Computed values

SiO2/Si(001) stack (structure 3), O atom (bonded to 1 H at 1.05 Å and 2 Si at 1.72 Å; bonded to the added H; 4.2 Å into the amorphous SiO2 from the interface) at interstitial H (charge +1; 4.8 Å into the amorphous SiO2 from the interface) in a stack by HSE (remark: one small model of the interface) -> ground-state O partial charge from intrinsic atomic orbitals -0.79 e
o-HfO2(100)/a-SiO2 heterostructure, O atom (bonded to 4 Hf at 2.09 to 2.26 Å; 5.3 Å into the orthorhombic HfO2 from the interface) in a stack by HSE (remark: one small model of the interface) -> ground-state O partial charge from intrinsic atomic orbitals -0.77 e
Al-doped HfO2/SiO2 on Si(001), O atom (bonded to 1 Si at 1.60 Å and 1 Al at 1.80 Å with an angle of 141°; 0.7 Å into the amorphous HfO2 from the SiO2/HfO2 interface nearest the channel's upper face) in a stack by HSE (remark: one small model of the interface) -> ground-state O partial charge from intrinsic atomic orbitals -0.94 e
amorphous Al2O3 on amorphous InGaZnO4, O atom (bonded to 1 H at 0.99 Å, 1 Zn at 2.04 Å and 2 In at 2.22 to 2.30 Å; bonded to the added H; 2.9 Å into the amorphous InGaZnO4 from the interface) at an O vacancy with added NH (charge +2; 1.4 Å into the amorphous InGaZnO4 from the interface) in a stack by HSE (remark: one small model of the interface; includes a wider rearrangement of the stack; the passivant doesn't stay bonded at the defect) -> ground-state O partial charge from intrinsic atomic orbitals -0.88 e
orthorhombic Hf0.5Zr0.5O2(100) on amorphous SiO2, O atom (bonded to 2 Si at 1.60 to 1.63 Å with an angle of 139°; 2.0 Å into the amorphous SiO2 from the interface) in a stack by HSE (remark: one small model of the interface; the alloy is an ordered stand-in) -> ground-state O partial charge from intrinsic atomic orbitals -0.93 e
SiO2 on a 4H-SiC(11-20) substrate, O atom (bonded to 2 Si at 1.65 to 1.68 Å with an angle of 121°; 4.9 Å from the defect's centre; 0.7 Å into the amorphous SiO2 from the interface) at an O vacancy (charge 0; 0.6 Å into the amorphous SiO2 from the interface) in a stack by HSE (remark: one small model of the interface) -> ground-state O partial charge from intrinsic atomic orbitals -0.88 e
Al2O3 on In0.5Ga0.5As(110), O atom (bonded to 3 Al at 1.75 to 1.80 Å; 5.2 Å into the amorphous Al2O3 from the interface) in a stack by HSE (remark: one small model of the interface; the alloy is an ordered stand-in) -> ground-state O partial charge from intrinsic atomic orbitals -0.92 e